{"compound": "monoclinic NiSi2Zr2", "space_group": "C2/m", "system": "Sb atom occupying a Si lattice site (Sb_Si) (4-fold site), site fraction 1/12", "method": "DFT (r2SCAN)", "ΔE_sub [eV]": 1.17}
{"compound": "tetragonal AuIrTi4", "space_group": "P4/mmm", "system": "Pt atom occupying an Ir lattice site (Pt_Ir), site fraction 1/4", "method": "vdW-DF-C09", "remark": "doubtful: it includes the strain energy of another functional's geometry", "ΔE_sub [eV]": 0.14}
{"compound": "orthorhombic CaGe2O5", "system": "Si atom occupying an O lattice site (Si_O) (site 3 of 4), site fraction 1/20", "method": "DFT (r2SCAN)", "ΔE_sub [eV]": 4.96}
{"compound": "tetragonal Al4As3Sb", "space_group": "I-42m", "system": "Bi atom occupying a Sb lattice site (Bi_Sb), site fraction 1/4", "method": "r2SCAN+D3(BJ)", "remark": "doubtful: it includes the strain energy of another functional's geometry", "ΔE_sub [eV]": 0.63}
{"compound": "tetragonal Pd3Rh", "space_group": "I4/mmm", "system": "Co atom occupying a Pd lattice site (Co_Pd) (site 1 of 2), site fraction 1/24", "method": "DFT (PBEsol)", "ΔE_sub [eV]": 0.13}
{"compound": "tetragonal FPRhSr", "space_group": "P4/nmm", "system": "Ir atom occupying a Rh lattice site (Ir_Rh), site fraction 1/8", "method": "hybrid DFT (HSE06)", "remark": "doubtful", "ΔE_sub [eV]": 0.32}
{"compound": "Sc4AlN5", "space_group": "I4/m", "system": "Sn substituting for Sc, 1 in 12", "method": "DFT (PBEsol)", "ΔE_sub [eV]": 4.86}
{"compound": "rhombohedral Ir4Zr3", "space_group": "R-3", "system": "Mn atom occupying an Ir lattice site (Mn_Ir) (14-fold site), site fraction 1/16", "method": "MACE-MPA-0 (machine-learned potential)", "ΔE_sub [eV]": 0.09}